{"formula": "Pb2SSe", "sg": "P4/mmm", "xc": "DFT-PBE", "remark": "doubtful: it includes the strain energy of another functional's geometry", "ΔHf [eV per atom]": -0.54}